Simulation summary

When orthorhombic SnLa2O5 [#62] is calculated with hybrid DFT (HSE06), the calculated minimum vertical gap between the valence and conduction bands is 4.43 eV and the bandgap calculated with spin–orbit coupling (SOC) is 4.43 eV.

When triclinic MoZr15Pb16O48 [#1] is calculated with hybrid DFT (HSE06), the calculated band gap is 1.99 eV.